## La<sub>2</sub>Y<sub>2</sub>O in P4/mmm
optB88-vdW results
remark: doubtful: the cell and its end members may not have kept one structure
enthalpy of mixing ΔH<sub>mix</sub> from the Pm-3m end members La<sub>4</sub>O and Y<sub>4</sub>O: -37.47 meV atom⁻¹